Simulation summary

crystal  space group  system  functional  remark  result
Li2Hf6CON6  Fm-3m  -  DFT-r2SCAN  -  shear modulus 181 GPa; Young's modulus (Y) 436 GPa
Ni3ZnGaGe  P-6m2  -  DFT-r2SCAN  -  volumetric mass density 7.70 g/cm³; E_hull (compound itself excluded from the hull) 24 meV/atom; cohesive energy 3.98 eV atom⁻¹; electronic density of states at the Fermi level N(E_F) 0.46 per eV per atom
Bi6Mo2TeO18  P1  -  DFT-r2SCAN  -  heat of formation -1.57 eV atom⁻¹
ZrNb2C3  P63/mmc  -  anisotropic Eliashberg theory in r²SCAN  -  superconducting transition temperature from anisotropic Eliashberg theory in r2SCAN, including any correction for spin-orbit coupling 5.6 K
MgAl4HfN6  Cm  -  DFT-r2SCAN  -  d_h 3.7 pC/N; highest piezoelectric charge constant in shear 14.9 pC/N; highest piezoelectric coupling k² for thickness-shear vibration 16.7 %
TiV2O7  C2  -  r²SCAN+U  -  electronic dielectric constant 5.92; lowest optical phonon frequency -67 cm⁻¹; highest optical phonon frequency for q → 0 including the nonanalytic term 1073 cm⁻¹; largest principal refractive index 2.52; largest principal value of Z*(Ti) 9.45 e
Pt2InAs  P-6m2  (20-21) surface  r²SCAN+rVV10  -  surface energy per unit area 1.26 J/m²
YTiRuO6  Pna21  double counting: following, bands: r2scan, kelvin: 600, wavelength: 633  r²SCAN+DMFT at 600 K with no U on the anions, paramagnetic, from the conductivity under 0.5 eV  as a metal, which may be false  DMFT plasma frequency from the optical conductivity below 0.5 eV 1.09 eV